Compound	Symmetry	System	Theory	Remark	Result
Ag-Cu-Al compound AgCuAl	I4mm	-	MACE-MPA-0 (machine-learned potential)	without LO-TO splitting	ω_max(Γ) 230 cm^-1
Ta4NbVN6	P-6	neutral Ta vacancy (site 1 of 3), 36-atom cell	PBEsol+DMFT	-	largest paramagnetic-state d-shell local moment at long times 0.155 μ_B; largest instantaneous d-shell magnetic moment 1.698 μ_B
barium magnesium tetrafluoride	Cmc2_1	(010) facet, 21.9 Å film	PBEsol	-	conduction band minimum below the vacuum level 1.35 eV
Nb3TiC2Ge2	P3m1	(11-20) facet, 7.9 Å film	PBEsol	-	surface formation energy 2.54 J/m^2
hafnium niobium germanide (HfNb2Ge)	Cmcm	(001) facet, 4.1 Å film	r2SCAN	-	average nearest-neighbor distance 2.681 Å; slab thickness between the outermost nuclei 2.363 Å; minimum atomic pair distance r_min 2.622 Å
Zn4P6N12Se	I-43m	neutral N vacancy, 46-atom cell, from the pure elements	PBEsol	-	ΔEf 3.84 eV
barium copper nitride (BaCuN)	P-1	-	HSE12+SOC	-	calculated widest gap in the density of states around EF 0.970 eV; calculated energy of the lowest unoccupied state relative to the highest occupied state 0.970 eV
Cd8S5SeTe2	Pmm2	neutral Cd vacancy (site 1 of 6), 32-atom cell	HSE06	-	calculated energy of the lowest unoccupied state relative to the highest occupied state 0.000 eV; total spin magnetic moment of the cell 2 μ_B; largest single-site spin moment (m_max) 0.348 μ_B
lanthanum platinum aluminum boride (La3Pt9AlB2)	P-3m1	lutetium atom occupying a lanthanum lattice site (6-fold site), 1 in 6	BEEF-vdW	-	D(E) averaged from about 0.4 eV below to about 0.4 eV above EF 0.332 states/eV per atom
orthorhombic silicon(IV) sulfide	-	iodine atom occupying a sulfur lattice site, 1 in 24	HSE06+D3(BJ)	-	energy of substitution 2.29 eV
Ru-Co-Ag compound Ru6CoAg	P4/mmm	palladium atom occupying a cobalt lattice site, 1 in 4	PET-OMat-S (machine-learned potential)	-	energy of substitution 0.38 eV
Ta-Mo compound Ta9Mo	C2/m	-	HSE06	-	D(E) averaged from about 0.4 eV below to about 0.4 eV above EF 0.977 states/eV per atom